Computed values

Q: What does rVV10 give for SrCdO2 (strontium cadmium oxide) (P4/mmm, no. 123)?
A: The DOS at EF is 0.012 states/eV per atom.

Task: estimate the LDA result for Cd4S2TeSe (P4mm, no. 99).
Answer: DOS at EF 0.125 states/eV per atom

Task: estimate the PBE+D3 result for GaAlC (gallium aluminum carbide) (F-43m, no. 216).
Answer: DOS at EF 0.299 states/eV per atom and Fermi velocity averaged over the Fermi surface 9.810 10⁵ m/s

Task: estimate the GFN1-xTB (tight binding) result for CSi3 (P-4m2, no. 115).
Answer: DOS at EF 0.095 states/eV per atom

Task: estimate the LDA result for Ni6BSn2 (P-62m, no. 189).
Answer: DOS at EF 0.468 states/eV per atom

Task: estimate the PBEsol result for 4H-Au (P63/mmc).
Answer: DOS at EF 0.298 states/eV per atom

Task: estimate the PBEsol result for intermetallic TaIrAl2 (I-4m2, no. 119) (+1.2% uniaxial strain along [110]).
Answer: DOS at EF 0.572 states/eV per atom, Fermi velocity averaged over the Fermi surface 3.405 10⁵ m/s, elastic strain energy 1.581 meV per atom and tension-positive uniaxial stress 2.885 GPa

Q: What does r2SCAN give for tungsten trisulfide (WS3) (Pm-3m, no. 221)?
A: The DOS at EF is 0.601 states/eV per atom.

Task: estimate the vdW-DF-cx result for TaMoSe3Te (P3m1, no. 156).
Answer: DOS at EF 0.768 states/eV per atom

Task: estimate the LDA (VWN) result for Au2Cu2InAl (P-6m2).
Answer: DOS at EF 0.203 states/eV per atom

Task: estimate the PBE+SOC result for Pt (Fm-3m) (+2.4% biaxial strain in the (111) plane).
Answer: DOS at EF 1.509 states/eV per atom and Fermi velocity averaged over the Fermi surface 4.038 10⁵ m/s

Task: estimate the PBEsol result for rock-salt AgF (Fm-3m).
Answer: DOS at EF 0.294 states/eV per atom and Fermi velocity averaged over the Fermi surface 1.574 10⁵ m/s

Q: What does r2SCAN give for zinc metagermanate (ZnGeO3) (Cm, no. 8) (on the lattice of ZnSnO3)?
A: The DOS at EF is 0.026 states/eV per atom.

Q: What does PBEsol give for PtCo3GeSi3 (Pm, no. 6) (+2.4% biaxial strain in the (001) plane, other dimensions held)?
A: The DOS at EF is 0.382 states/eV per atom.

Q: What does PBE+SOC give for ordered Ta0.75Nb0.25C (Pm-3m, no. 221) (+2.4% biaxial strain in the (001) plane, other dimensions held)?
A: The DOS at EF is 0.366 states/eV per atom.

Q: What does r2SCAN give for PtTi3GeSi3 (Pm) (on the lattice of PtNi3GeSi3)?
A: The DOS at EF is 0.706 states/eV per atom.

Task: estimate the PBE+D3(BJ) result for vanadium disulfide (VS2) (P-3m1, no. 164) (on the lattice of HfS2).
Answer: DOS at EF 0.707 states/eV per atom, Fermi velocity averaged over the Fermi surface 1.307 10⁵ m/s, spin polarisation near the Fermi level 84.91 % and largest local spin magnetic moment μ_spin 1.219 Bohr magnetons

Task: estimate the PBE result for intermetallic CoAg (R-3m, no. 166).
Answer: DOS at EF 0.949 states/eV per atom, Fermi velocity averaged over the Fermi surface 3.647 10⁵ m/s, spin polarisation near the Fermi level -71.02 % and largest local spin magnetic moment μ_spin 1.825 Bohr magnetons

Task: estimate the PBEsol result for MgCoNi2C (P4/mmm) (+4.5% shear strain between [100] and [001]).
Answer: DOS at EF 0.728 states/eV per atom, elastic strain energy 5.662 meV per atom and tangential stress 3.659 GPa

Task: estimate the rev-vdW-DF2+U result for Lu2CoTiO6 (Fm-3m).
Answer: DOS at EF 0.247 states/eV per atom, spin polarisation near the Fermi level 82.40 % and largest local spin magnetic moment μ_spin 0.741 Bohr magnetons

Task: estimate the LAK result for Pb6PAs3 (R-3m) (+1.5% biaxial strain in the (0001) plane) (remark: doubtful: the k-mesh, or the interpolation on it, may be too coarse).
Answer: DOS at EF 0.091 states/eV per atom

Q: What does PW91 give for TaW3 (Fm-3m)?
A: The DOS at EF is 0.430 states/eV per atom and the Fermi velocity averaged over the Fermi surface is 7.150 10⁵ m/s.

Q: What does PBE give for MnWSb2 (manganese tungsten antimonide) (P-3m1, no. 164)?
A: The DOS at EF is 1.367 states/eV per atom and the largest local spin magnetic moment μ_spin is 3.141 Bohr magnetons.

Q: What does LDA give for Pb2TiNbO6 (lead titanium niobium oxide) (P4/mmm, no. 123)?
A: The DOS at EF is 0.254 states/eV per atom.

Q: What does PBE+D3(BJ) give for Ag2Sb2S3Te3 (Cm)?
A: The DOS at EF is 0.176 states/eV per atom.

Q: What does WC give for intermetallic NiCu (P-6m2, no. 187)?
A: The DOS at EF is 0.769 states/eV per atom, the Fermi velocity averaged over the Fermi surface is 3.790 10⁵ m/s and the total energy with respect to the CuPt structure type is 14.15 meV per atom.

Task: estimate the PBE+D3(BJ) result for Au2BrI (Amm2) (-2% biaxial strain in the (010) plane).
Answer: DOS at EF 0.081 states/eV per atom and mean in-plane stress (negative in compression) -2.948 GPa

Q: What does PBEsol give for NbMoSe3S (P3m1) (-1.5% biaxial strain in the (0001) plane)?
A: The DOS at EF is 0.503 states/eV per atom.

Task: estimate the PBEsol result for Mn (Fm-3m).
Answer: DOS at EF 1.466 states/eV per atom and Fermi velocity averaged over the Fermi surface 4.123 10⁵ m/s

Task: estimate the PBE result for hafnium nitride (HfN) (Fm-3m, no. 225) (on the lattice of TiN).
Answer: DOS at EF 0.244 states/eV per atom and Fermi velocity averaged over the Fermi surface 13.04 10⁵ m/s

Q: What does PBEsol give for intermetallic RuNiAl2 (P4/mmm, no. 123)?
A: The DOS at EF is 0.343 states/eV per atom and the Fermi velocity averaged over the Fermi surface is 5.443 10⁵ m/s.

Task: estimate the PBEsol result for intermetallic SnAl (P63/mmc, no. 194) (remark: doubtful).
Answer: DOS at EF 0.446 states/eV per atom and Fermi velocity averaged over the Fermi surface 6.727 10⁵ m/s